reaction AlH(Cp)* → Al(Cp)* + H* on Al/Co-terminated CoAl(110) by RPBE//rev-vdW-DF2 => E$_a$ from the adsorbed reactant 0.01 eV
the reaction TiCl3* → TiCl2* + Cl* on Si-terminated C54-TiSi2(111) by r2SCAN+rVV10//rev-vdW-DF2 (remark: the same calculation in rev-vdW-DF2 missed its lab check; the saddle has no imaginary mode on a rigid slab; an earlier saddle may be higher; the saddle is mainly another motion than the bond's breaking) => E$_a$ from the adsorbed reactant 0.26 eV
reaction Ti(NH3)Cp2* → TiCp2* + NH3* on N/Ti-terminated TiN(100) by rev-vdW-DF2 (remark: this method missed its lab check; the barrier may be far too high, as the path may not begin at the reactant's lowest pose) => E$_a$ from the adsorbed reactant 0.82 eV
MoO(NH$_2$)(OH)(ad) → MoO$_2$(NH$_2$)(ad) + H(ad) on β-Mo$_2$N(001) (Mo/N-terminated) by r2SCAN+rVV10//rev-vdW-DF2 (remark: the same calculation in rev-vdW-DF2 missed its lab check) => E$_a$ from the adsorbed reactant 1.08 eV
loss of one H atom from adsorbed CH$_3$C(CH$_2$)N to the Mo(321) surface, leaving CH$_3$C(CH)N* and H* by r2SCAN+rVV10//rev-vdW-DF2 (remark: the same calculation in rev-vdW-DF2 missed its lab check) => E$_a$ from the adsorbed reactant 0.52 eV
dissociation of adsorbed SiClI$_3$ into SiI$_3$* and Cl* on Si-terminated CoSi$_2$(111) by RPBE//rev-vdW-DF2 (remark: the reactant is unbound in this method, so this means little) => E$_a$ from the adsorbed reactant 1.02 eV
the reaction Ru(acac)(CO)2* → Ru(CO)2* + acac* on Ru(0001), acac: acetylacetonate by rev-vdW-DF2 (remark: this method missed its lab check) => E$_a$ from the adsorbed reactant 0.94 eV
loss of one H atom from adsorbed CH$_3$NC(CH$_3$)NCH to the Ir(111) surface, leaving CH$_3$NC(CH$_3$)NC* and H* by optB88-vdW//rev-vdW-DF2 (remark: the same calculation in rev-vdW-DF2 missed its lab check) => E$_a$ from the adsorbed reactant 0.86 eV
dissociation of adsorbed AlH(CH$_3$)F into Al(CH$_3$)F* and H* on Al-terminated RuAl(100) by r2SCAN+rVV10//rev-vdW-DF2 (remark: the same calculation in rev-vdW-DF2 missed its lab check) => E$_a$ from the adsorbed reactant 1.27 eV, transition-state energy relative to the gas-phase reactant -1.36 eV
the reaction CH3C(O)2CHC(CH3)O* → CH3C(CH)O* + CH3C(O)O* on Cu(111) by rev-vdW-DF2 (remark: this method missed its lab check) => E$_a$ from the adsorbed reactant 0.43 eV
the reaction MoH2Cp2* → MoHCp2* + H* on Si-terminated hexagonal MoSi2(10-11) by r2SCAN+rVV10//rev-vdW-DF2 (remark: the same calculation in rev-vdW-DF2 missed its lab check) => E$_a$ from the adsorbed reactant 0.14 eV, transition-state energy relative to the gas-phase reactant -1.19 eV
reaction C2H4* → 2 CH2* on Si-terminated MnP-type RhSi(011) (axes b < a < c) by r2SCAN+rVV10//rev-vdW-DF2 (remark: the same calculation in rev-vdW-DF2 missed its lab check) => E$_a$ from the adsorbed reactant 1.79 eV, transition-state energy relative to the gas-phase reactant 0.60 eV
the reaction PH3* → PH2* + H* on Si-terminated PtSi(011) (axes b < a < c) by optB88-vdW//rev-vdW-DF2 (remark: the same calculation in rev-vdW-DF2 missed its lab check) => E$_a$ from the adsorbed reactant 0.41 eV, transition-state energy relative to the gas-phase reactant -0.34 eV
Ta–ligand bond scission in Ta((CH$_3$)$_3$CN)* forming Ta* and (CH$_3$)$_3$CN* on Al$_3$Ta(110) with Al termination by r2SCAN+rVV10//rev-vdW-DF2 (remark: the same calculation in rev-vdW-DF2 missed its lab check; the saddle has no imaginary mode on a rigid slab; a much lower path may exist; an earlier saddle may be higher) => E$_a$ from the adsorbed reactant 1.48 eV
the reaction CO* → C* + O* on Ni-terminated δ-Ni2Si(100) (axes b < a < c) by r2SCAN+rVV10//rev-vdW-DF2 (remark: the same calculation in rev-vdW-DF2 missed its lab check; the surface itself rearranges; a much lower path may exist) => E$_a$ from the adsorbed reactant 2.31 eV, transition-state energy relative to the gas-phase reactant 0.30 eV
SiH$_3$SiH$_2$(a) → SiH$_3$(a) + SiH$_2$(a) at the Si-terminated NbSi$_2$(10-12) surface by r2SCAN+rVV10//rev-vdW-DF2 (remark: the same calculation in rev-vdW-DF2 missed its lab check; the surface itself rearranges; the barrier may be far too high, as the path may not begin at the reactant's lowest pose) => E$_a$ from the adsorbed reactant 0.93 eV